| Formula | Case | Theory | Remark | Result |
|---|---|---|---|---|
| gaseous PbBr2 | name: lead dibromide | ωB97M-V//ωB97X-D3(BJ) | not checked against measurements | vertical ionization energy 9.75 eV; IE_ad 9.34 eV; vertical electron affinity 1.64 eV; adiabatic electron affinity Eea 1.89 eV; E(neutral) − E(anion) at the anion's equilibrium geometry 2.03 eV |
| gaseous SnH3(SH) | name: trihydrido(sulfanyl)tin | PBE0-D3(BJ)//ωB97X-D3(BJ) | not checked against measurements | vertical ionization energy 9.47 eV; IE_ad 9.17 eV; adiabatic electron affinity Eea 0.36 eV; E(neutral) − E(anion) at the anion's equilibrium geometry 1.67 eV |
| gaseous Sn(CF3) | name: (trifluoromethyl)tin | r2SCAN-D4//ωB97X-D3(BJ) | not checked against measurements | vertical ionization energy 7.87 eV; IE_ad 7.80 eV; vertical electron affinity 1.69 eV; adiabatic electron affinity Eea 1.81 eV; E(neutral) − E(anion) at the anion's equilibrium geometry 1.86 eV |
| gaseous Y(SMe)3 | name: tris(methanethiolato)yttrium | B2GP-PLYP-D3(BJ)//ωB97X-D3(BJ) | not checked against measurements | vertical ionization energy 8.81 eV; IE_ad 7.94 eV; vertical electron affinity 0.82 eV; adiabatic electron affinity Eea 0.98 eV; E(neutral) − E(anion) at the anion's equilibrium geometry 1.13 eV |
| gaseous MoFCl3 | name: trichlorofluoromolybdenum | PBE0-D3(BJ)//ωB97X-D3(BJ) | not checked against measurements | vertical ionization energy 9.18 eV; IE_ad 8.95 eV; vertical electron affinity 1.66 eV; adiabatic electron affinity Eea 2.55 eV; E(neutral) − E(anion) at the anion's equilibrium geometry 3.53 eV |
| gaseous VI | name: vanadium monoiodide | r2SCAN-D4//ωB97X-D3(BJ) | not checked against measurements; not a one-electron transition, so may not be a spectrum's first strong band | vertical ionization energy 7.28 eV |
| gaseous SeI | name: selenium monoiodide | ωB97M-V//ωB97X-D3(BJ) | not checked against measurements | vertical ionization energy 8.88 eV; IE_ad 8.84 eV; adiabatic electron affinity Eea 2.44 eV |
| gaseous SbI3 | name: antimony triiodide | r2SCAN-D4//ωB97X-D3(BJ) | not checked against measurements | vertical ionization energy 8.73 eV; adiabatic ionization energy (rearranged cation) 8.79 eV; adiabatic electron affinity Eea 2.34 eV |